DFT results

Nb2VAu (P4/mmm) by HISS -> density of states within about 0.2 eV of the Fermi energy 0.675 states/eV per atom, average Fermi velocity 4.699 10⁵ m/s
InGaAs2, (110)-oriented slab, about 8 Å thick, with P for the outermost As by DFT-PBEsol -> average distance from each atom to its closest neighbor 2.426 angstrom, vertical height h between the lowest and highest atoms 6.632 angstrom, dNN between a substituted site and the rest of the film 2.342 angstrom
Pd2Pt6Si (Immm) by DFT-PBEsol (remark: doubtful: the cell and its end members may not have kept one structure) -> Pd8Si–Pt8Si mixing energy (I4/mmm endmembers as reference) 2.895 meV/atom
Fr2ThI6 (P-3m1), (10-10) surface, 14.5 Å film by DFT-HSE06 -> surface energy per unit area 0.1 J m-2
LaTiPt2Zn (I-4m2) by DFT-HSE06 -> density of states within about 0.2 eV of the Fermi energy 0.676 states/eV per atom
MgCu2 (P63/mmc) by r²SCAN+D3(BJ)-ATM -> density of states within about 0.4 eV of the Fermi energy 0.377 states/eV per atom
Pd2Au(001) surface (C2/c), 11.6 Å film by PET-MAD-S 1.6 (machine-learned potential) -> surface energy per unit area 1.2 J m-2
MgCoAs(110) surface (Pnma), 10.1 Å film by DFT-r2SCAN (remark: doubtful) -> electron work function 4.0 eV
Cr2GaN (P63/mmc), Ni substituting for Cr, 1 in 16 by DFT-r2SCAN -> density of states within about 0.4 eV of the Fermi energy 0.460 states/eV per atom, electron spin polarization in an energy window around EF 14.86 %, total spin magnetic moment of the cell 34.28 μB, maximum site-projected spin moment 2.282 μB
Sr2LaFe3O9 (P-3m1) by DFT-PBEsol -> net spin moment 0.6 μ_B/atom
CsLi2BaBr5 (P4/mmm), Se-on-Br substitution (6-fold site), 1 in 20 by DFT-r2SCAN -> total spin magnetic moment of the cell 1 μB, maximum site-projected spin moment 0.569 μB
AuAg12Sn3 (Amm2), neutral Sn-on-Ag antisite (site 1 of 7), 32-atom cell by DFT-r2SCAN -> mean outward relaxation of the nearest neighbours around the defect 0.056 angstrom, maximum displacement of a host atom from its unrelaxed position 0.092 angstrom